SiSe in Cmc21 / r²SCAN+rVV10 (remark: no self-trapped carrier was found) / EST(h⁺): 0.00 eV
SrCd2Cl6 in P-31m / r²SCAN+rVV10 / B0: 37 GPa
Ce-Ir-Cu compound CeIrCu in Imma, neutral Cu monovacancy, Cu-rich / r²SCAN / formation energy E_f: 1.37 eV
ThRh5As2 (thorium rhodium arsenide) in Immm / r²SCAN / B0: 197 GPa
Ti-Ta-Mo compound Ti2Ta3Mo4 in I4/mmm, (1 0 9) face / r²SCAN / work function φ: 4.65 eV
BiSe2 (bismuth selenide) in C2/m / r²SCAN+D4 / formation energy per atom: -0.34 eV atom⁻¹
InAsSe in Pnma / evGW0 / calculated energy band gap: 1.53 eV
sphalerite ZnSe(1 1 0) surface / r²SCAN+rVV10 / ionization energy: 5.95 eV; vs experimental value: ionisation energy = 6.82 eV ((110) face, photothreshold)